{"formula": "InGaZnO₄ (amorphous, quench rate = 3 K/ps)", "case": "O atom (bonded to 2 In, 1 Ga and 1 Zn; 3.77 Å from the defect) at an O vacancy (charge +2; the missing O was bonded to 3 In; nearest metals In at 2.2 Å, In at 2.3 Å, In at 2.4 Å, Zn at 2.8 Å and Ga at 3.4 Å)", "xc": "HSE06 on r2SCAN geometries", "remark": "such values missed their lab check; a learned potential made the glass; includes a lasting rearrangement of the glass", "C_Q (e²qQ/h) of ¹⁷O [MHz]": -2.99}